orthorhombic Ta3MoW4 intermetallic [Cmmm, orthorhombic]
functional: optB88-vdW
remark: doubtful: it includes the strain energy of another functional's geometry
formation energy from the elements: -0.1 eV/atom

orthorhombic ordered W0.5Mo0.5Ru2Ag [Amm2, orthorhombic]
functional: PBEsol
formation energy from the elements: 0.3 eV/atom

Ca4Ag3AuAs4 [Imm2]
functional: HSE06
formation energy from the elements: -0.9 eV/atom

tetragonal lanthanum gold silver germanide LaAuAgGe2 [I-4m2, tetragonal]
functional: r2SCAN-L
remark: doubtful: it includes the strain energy of another functional's geometry
formation energy from the elements: -0.5 eV/atom

tetragonal Ag8Al intermetallic [I4/mmm, tetragonal]
functional: r2SCAN+rVV10
formation energy from the elements: 0.0 eV/atom

GaAsO4 [I-4]
functional: SCAN
remark: doubtful: it includes the strain energy of another functional's geometry
formation energy from the elements: -1.6 eV/atom
experiment: GaAsO4 (P3121): formation enthalpy = -240.6 kcal/mol (298 K)

rhombohedral LaYSeS [R3m, rhombohedral]
functional: HSE06
formation energy from the elements: -2.2 eV/atom

SrZnGaGe2 [I-4m2]
functional: PET-MAD-S 1.6 (machine-learned potential)
remark: doubtful: it relaxed to a cell whose proportions differ from the given one's by over 8%
formation energy from the elements: -0.4 eV/atom